Calculated properties

Compound; System; Functional; Remark; Result
cubic rocksalt (B1) GaN with zinc and niobium substituting 33.3% and 16.7% of the cations, respectively; σ = 0, single SQS configuration, Ga24Zn16Nb8N48; HSE06 on r2SCAN+rVV10 geometries; this method missed its lab check; calculated bandgap energy (counting any defect levels) 2.08 eV
wurtzite AlN co-doped with Mg (25% of cation sites) and Zr (25% of cation sites); σ = 0, single SQS configuration, Al24Mg12Zr12N48; LDA; the same calculation in HSE06 missed its lab check; calculated bandgap energy (counting any defect levels) 1.69 eV
AbA CaC-stacked van der Waals heterostructure of monolayer WSSe (S-W-Se, S side down) on monolayer MoSe2; stacking listed bottom to top, anions in uppercase, layers strained to a common in-plane lattice constant; HSE06 on r2SCAN+rVV10 geometries; not checked against measurements; calculated bandgap energy 1.46 eV
8-formula-unit cell of α-PbO2-phase TiO2 containing 4 Al and 4 Ta in place of Ti atoms; most stable of the configurations tested, unstressed P2/c structure; HSE06 on r2SCAN+rVV10 geometries; "not checked against measurements; the α-PbO2-type cell's phonons weren't tested"; calculated bandgap energy 5.35 eV
wurtzite ZnO with Mg on 16.7% of the cation sites; (0001) film at -1% biaxial strain, one quasi-random Zn40Mg8O48 cell, uniform polarization reversal through the layered hexagonal structure; HSE06 on r2SCAN+rVV10 geometries; -; calculated bandgap energy (at the transition state) 3.28 eV
(Ca, O)-codoped zb-Al0.67Sc0.33N (Ca on 8.33% of cation sites, O on 8.33% of anion sites); σ = 0, single SQS configuration, Al28Sc16Ca4N44O4; r²SCAN; the same calculation in HSE06 missed its lab check; calculated bandgap energy (counting any defect levels) 2.77 eV
t-phase Hf0.5Zr0.5O2 (P42/nmc) with 6.25% Gd (cation-site basis) and 1.56% compensating O vacancies (O-site basis); -2% biaxial strain relative to the polar phase's (001) plane, lowest-energy orientation for this phase, one Hf15Zr15Gd2O63 SQS cell; GGA-PBEsol; "not checked against measurements; 4f levels left out"; calculated bandgap energy (counting any defect levels) 4.01 eV
8-formula-unit cell of α-PbO2-phase TiO2 containing 1 Ga and 1 P in place of Ti atoms; lowest-energy config. found, stress σ = 0, s.g. P1; HSE06 on r2SCAN+rVV10 geometries; "not checked against measurements; the α-PbO2-type cell is partly reconstructed; the α-PbO2-type cell's phonons weren't tested"; calculated bandgap energy 4.15 eV
(110)-stacked superlattice of MgO and CaO, both in the sodium chloride structure; 2 and 2 cation planes in turn, stress-free, space group Pmmn; GGA-PBEsol; not checked against measurements; calculated bandgap energy 4.31 eV
ZrO2 (polar orthorhombic, No. 29) doped with In and Nb on 6.25% and 6.25% of the cation sites respectively; stress-free, single Zr28In2Nb2O64 special quasirandom structure, lowest-barrier path found without constraints for polarization reversal in 32 formula units; HSE06 on r2SCAN+rVV10 geometries; -; calculated bandgap energy (at the transition state) 4.80 eV
zinc blende ZnO doped with 50% Cd on the cation sites; σ = 0, single SQS configuration, Zn24Cd24O48; HSE06 on r2SCAN+rVV10 geometries; this method missed its lab check; calculated bandgap energy (counting any defect levels) 1.50 eV
polar orthorhombic (Pca21) Hf0.25Zr0.75O2 with Ce on 6.25% of the cation sites; stress-free, one quasi-random Zr23Hf7Ce2O64 cell, uniform polarization reversal with oxygen crossing the cation planes, through Pbcm; HSE06 on r2SCAN+rVV10 geometries; -; calculated bandgap energy (at the transition state) 4.01 eV